Simulation summary

## a-Ga-Zn-O (cation ratio Ga:Zn = 2:1), Zn atom (bonded to 4 O; to 3 O without the defect; 3.92 Å from the defect) at interstitial H (charge +1; as a hydroxyl; nearest metals Ga at 2.4 Å, Zn at 2.5 Å, Ga at 2.6 Å, Ga at 3.0 Å and Ga at 3.1 Å)
DFT-r2SCAN results
remark: not checked against measurements; a learned potential made the glass; without the cell's charged background, about 0.2 eV higher per unit of positive charge; with the core hole its sign may differ
initial-state contribution to the Zn 1s binding energy shift from the average over Zn atoms in the defect-free film: 0.12 eV
initial-state chemical shift of the Zn 1s XPS binding energy from the same atom's defect-free value: -0.22 eV

## monoclinic HfO2 in P21/c, Zr on Hf's site next to interstitial O, charge +1, spin 1/2, about C1 symmetry
PBEsol on HSE06 geometries results
remark: this charge is never the stable one
total spin-up minus spin-down population of the Hf atoms: 0.00 electrons
total spin-up minus spin-down population of the O atoms: 1.01 electrons
total spin-up minus spin-down population of the Zr atoms: -0.01 electrons

## Ga3AlP4 in No. 215, magnesium incorporated on the aluminum sublattice, ordered alloy, chemical potentials referenced to the elemental phases
rev-vdW-DF2 with HSE06 band edges results
remark: not checked against measurements
formation energy (EF = Eg/2): 0.60 eV
energetically most favorable charge state, Fermi level halfway between VBM and CBM: -1 e

## surface reaction MoO2Br2_ads → MoOBr2_ads + O_ads on Mo(321) with 10.8 × 10¹⁴ cm⁻² of preadsorbed O, cell cross-section 1.11 nm^2
harmonic transition-state theory on optB88-vdW//rev-vdW-DF2 results
remark: the same calculation in rev-vdW-DF2 missed its lab check on clean surfaces' barriers; the barrier may be too high, as the path starts above the reactants' lowest state; the saddle has no imaginary mode on a rigid slab; the surface itself rearranges; the layer rearranges into a higher form than its reference, and a lower one may exist; may be too fast, as any rise to the separated fragments isn't counted
log10(reaction probability per collision from the gas) at 300 °C, site blocking by the layer ignored: 0.0

## intermediate of the gas-phase ligand exchange Co(acac)2 + AlH(CH3)2 → CoH(acac) + Al(acac)(CH3)2, quartet, with both the old and the new bonds; acac: acetylacetonate
ωB97X-D3(BJ) results
Co–O separation for the bond that undergoes scission in the reaction: 2.00 angstrom
MBO(Co–O) for the bond broken during the reaction: 0.56
Al–H separation for the bond that undergoes scission in the reaction: 1.71 angstrom
MBO(Al–H) for the bond broken during the reaction: 0.56
r_Co–H (bond formed during the reaction): 1.74 angstrom
Mayer bond order for the cobalt–hydrogen bond established in the course of the reaction: 0.43

## gaseous HfH2(CH3O)2
ωB97X-D3(BJ) results
net dipole moment: 3.27 D

## bare Cu(111), C atom (bonded to N and 3 C; one of 2 alike) of intact adsorbed W(NtBu)2(NMe2)2, coverage 0.67 per nm²
r2SCAN ΔSCF on r2SCAN+rVV10 geometries results
remark: its lab check passed, but had no case like this
C 1s binding energy (referenced to the Fermi level, calibrated to one measured line): 286.25 eV

## α-cristobalite SiO2(101) with single silanols (one OH per surface Si) at 4.9 per nm², reaction O-WF5* + N2H4 → O-WF4(NHNH2)* + HF (co-reactant's ligand exchange; following O-H* + WF6 → O-WF5* + HF; the grafted W is bonded to one O of the surface), periodic surface cell, 1.63 nm²
r2SCAN+rVV10 results
d(W–N) at the TS (bond formed): 2.11 angstrom
d(H–O) at the TS (bond formed): 1.13 angstrom
d(H–F) at the TS (bond formed): 1.25 angstrom
TS bond length of the N–H bond that is cleaved: 1.40 angstrom
TS bond length of the O–H bond that is cleaved: 1.10 angstrom
TS bond length of the W–F bond that is cleaved: 2.27 angstrom

## InGaZnO4 (amorphous, quench rate = 3 K/ps), Ga atom (with a share of the trapped electrons; neighbours O at 1.83, 1.84 and 1.93 Å; nearest metal Ga at 2.35 Å; 1.66 Å from the defect) at an O vacancy holding one H (charge -1; as H on metal; the missing O was bonded to 3 Ga; nearest metals Ga at 1.7 Å, Ga at 2.0 Å, Ga at 2.2 Å, Ga at 3.0 Å and Zn at 3.3 Å)
LAK ΔSCF on r2SCAN geometries results
remark: not checked against measurements; a learned potential made the glass; metals trap two of the electrons, and in HSE06 such forms are almost never as stable as charge +1; without the cell's charged background, about 0.2 eV higher per unit of positive charge
XPS chemical shift ΔEb of the Ga 2p level relative to its mean in the defect-free film: -0.54 eV

## a-In-Ga-O (cation ratio In:Ga = 1:1), In atom (bonded to 5 O; 2.78 Å from the defect) at interstitial H (charge +1; as a hydroxyl; nearest metals Ga at 2.4 Å, Ga at 2.7 Å, In at 2.8 Å, In at 2.8 Å and In at 2.8 Å)
LAK on r2SCAN geometries results
remark: such values missed their lab check, which had only other elements; a learned potential made the glass
¹¹⁵In nuclear quadrupole coupling constant (C_Q): 171 MHz

## rhombohedral barium titanium oxide, rhodium incorporated on the barium sublattice
DFT-HSE06 results
shortest Rh–O bond length, q = +3: 1.86 angstrom
magnitude of the Rh displacement from its lattice site for defect charge +3: 1.05 angstrom
shortest Rh–O bond length, q = +2: 1.89 angstrom
magnitude of the Rh displacement from its lattice site for defect charge +2: 1.01 angstrom
shortest Rh–O bond length, q = +1: 1.90 angstrom
magnitude of the Rh displacement from its lattice site for defect charge +1: 1.00 angstrom

## lone Au adatom on the CH3-terminated Si(111) surface, one CH3 per top-layer Si atom, adsorption only, no surface reaction
HSE06+D3(BJ)//r2SCAN+rVV10 results
remark: the same calculation in r2SCAN+rVV10 missed its lab check; may include a change of the surface itself; an atom lies within the surface; the intact adatom is only metastable
single-atom adsorption strength relative to the gas-phase atom (higher = more strongly bound): 0.42 eV

## hydroxylated α-Al2O3(0001), with 15.3 bridging OH per nm², gain peak (mostly the O-H stretch of hydrogen-bonded OH bonded to two Al; the higher in wavenumber of 2 such) in the infrared difference spectrum (after less before, reacting groups only, field normal to the surface, 20 cm-1 line width) of the step O-H* + SiCl4 → O-SiCl3* + HCl, 1.4 nm² cell
r2SCAN+rVV10 results
remark: not checked against measurements; the product may have lower forms
height-matched single-line IR intensity gained per simulation cell: 90 km/mol

## a-In-Ga-O (cation ratio In:Ga = 3:1), In atom (neighbours O at 2.11, 2.14, 2.16 and 2.21 Å; nearest metal In at 2.90 Å; 2.14 Å from the defect) with the most spin in its sphere at an O vacancy with one H 3.4 Å away (charge 0; as H on metal; the missing O was bonded to 2 In and 1 Ga; the metals nearest to the vacant site are In at 2.0 Å, In at 2.1 Å, In at 3.4 Å, In at 3.5 Å and In at 3.7 Å)
HSE06 on r2SCAN geometries results
remark: not checked against measurements; a learned potential made the glass; this method's Ga and In couplings were 30 to 70% too small in two measured radicals; the isotropic part lacks core polarization; this form is never the stable one in HSE06
¹¹⁵In isotropic hyperfine coupling constant: 2695 MHz
smallest-magnitude principal value of the ¹¹⁵In hyperfine tensor: 2620 MHz
A_mid(¹¹⁵In) (hyperfine principal value of intermediate magnitude): 2623 MHz
¹¹⁵In hyperfine coupling tensor principal component (largest in magnitude): 2840 MHz

## aqueous conversion of [TiF2(OH)3(H2O)]²⁻ (octahedral, doublet) to [TiF2(OH)3]²⁻ (trigonal bipyramidal, doublet), water in the balanced reaction taken as liquid
ωB97M-V/SMD//B3LYP-D4 with no outer waters results
remark: not checked against measurements
Gibbs energy change under standard-state conditions at 25 °C: -15.7 kJ mol⁻¹

## gaseous Co(NH2)(cod), name: amido(1,5-cyclooctadiene)cobalt
G0W0@ωB97X-D3(BJ)//ωB97X-D3(BJ) results
remark: not checked against measurements
binding energy of occupied level 13, counted from the highest, with levels of like energy grouped: 10.0 eV
binding energy of occupied level 14, counted from the highest, with levels of like energy grouped: 10.3 eV
binding energy of occupied level 15, counted from the highest, with levels of like energy grouped: 11.6 eV
binding energy of occupied level 16, counted from the highest, with levels of like energy grouped: 11.6 eV
binding energy of occupied level 17, counted from the highest, with levels of like energy grouped: 11.6 eV
binding energy of occupied level 18, counted from the highest, with levels of like energy grouped: 11.8 eV

## Al(C2H5)(hfac) adsorbed on Al/Cu-terminated θ-CuAl2(101), hfac: hexafluoroacetylacetonate
rev-vdW-DF2 results
d(Al_ads–Cu_surf), shortest: 2.41 angstrom
shortest bond from adsorbate Al to surface Al: 2.97 angstrom
d(O_ads–Al_surf), shortest: 1.96 angstrom
d(C_ads–Al_surf), shortest: 2.15 angstrom
Al–C bond length in the adsorbate: 1.96 angstrom
length of the longest C-C bond within the adsorbed species: 1.54 angstrom

## w-aluminium nitride, gold incorporated on the aluminum sublattice, charge state 0, 2 unpaired spins, defect concentration 1e20 cm⁻³, isotropic average
PBEsol (partly with r2SCAN force constants) + T-matrix and Boltzmann transport results
remark: the same calculation in r2SCAN missed its lab check; leaves out scattering by the defect's spin or reorientation; rough, as its electronic state depends on the k-points; sensitive to a small gap between the defect's levels
drop in κ_lat at T = 300 K: 74 %
additional thermal resistivity at 300 K: 9.3 m K/kW

## (100) LiF surface, ligand transfer F* + BF2Cl → Cl* + BF3, which hands Cl to a top Li atom (originally bonded to 5 F), 1.18 nm^2 surface supercell
r2SCAN+rVV10 results
remark: the product has a lower form
d_Cl-Li (new bond, product): 2.31 angstrom

## ligand-exchange pathway from TaI5 + TiCl4 to TaClI4 + TiCl3I in the gas phase
transition-state theory with Eckart tunneling on ωB97M-V//ωB97X-D3(BJ) results
remark: not checked against measurements; overstated, as the saddle lies below the reactants
high-pressure-limit log₁₀(reaction efficiency per collision) at 100 °C: -4.2
high-pressure-limit log₁₀(reaction efficiency per collision) at 200 °C: -4.6
high-pressure-limit log₁₀(reaction efficiency per collision) at 300 °C: -4.9
high-pressure-limit log₁₀(reaction efficiency per collision) at 400 °C: -5.1

## 4H-carborundum, rhodium incorporated on the carbon sublattice, 4H polytype, C k site, charge state -1, Rh relaxed off-site, free-carrier scattering neglected, directionally averaged
PBEsol (partly with r2SCAN force constants) + T-matrix and Boltzmann transport results
remark: the same calculation in r2SCAN missed its lab check on dopants that give free carriers; the defect's scattering is probably a little low; from a small supercell, whose images affect the defect strongly
phonon thermal conductivity at 300 K and a defect density of 1 × 10¹⁷ cm⁻³: 418 W/(m K)
lattice thermal conductivity κL (300 K, 1e18 defects/cm³): 379 W/(m K)
phonon contribution to the thermal conductivity at 300 K with 1 × 10¹⁹ defects per cm³: 276 W/(m K)
phononic thermal conductivity at 300 K with 1 × 10²⁰ defects per cubic centimeter: 133 W/(m K)

## rutile stannic oxide, cadmium incorporated on the tin sublattice, charge 0, spin 1, about D2h symmetry, nucleus: Cd with 6 O at 2.12 to 2.15 Å, part of the defect, 2.15 Å from the atom with the most spin
DFT-HSE06 results
remark: the isotropic part lacks core polarization
smallest-magnitude principal value of the ¹¹¹Cd hyperfine tensor: 463 MHz
cadmium-111 principal hyperfine constant of middle magnitude: 464 MHz
largest-magnitude principal value of the ¹¹¹Cd hyperfine tensor: 485 MHz

## Fe_4 cluster on β-Si3N4(10-10) with 4.5 NH2 and 4.5 NH groups per nm², adsorption only, no surface reaction
rev-vdW-DF2 results
remark: the same calculation in r2SCAN+rVV10 missed its lab check; an atom lies within the surface; rests on an intact structure that is metastable against reacting with the surface; the flat form may be barely stable, or a saddle; the flat form isn't level
energy difference between heaped or upright and flat-lying structures (former minus latter): -0.82 eV

## reaction HI* → H* + I* on Ru(0001) precovered with 1.9 (Cp) per nm², cell cross-section 1.59 nm^2
r2SCAN+rVV10//rev-vdW-DF2 results
remark: the same calculation in rev-vdW-DF2 missed its lab check on clean surfaces' barriers; the clean surface's value is doubtful; the clean surface's cell may differ in width
transition-state energy relative to that on the clean surface, both referenced to the gas phase: 0.30 eV